Calculated properties

Calculations on rocksalt ScAs (reaction: uptake_N2) with the RPA on a reaction (on r²SCAN's orbitals) yield a RPA energy release (−ΔE) for the N2 uptake reaction of 2.48 eV per molecule.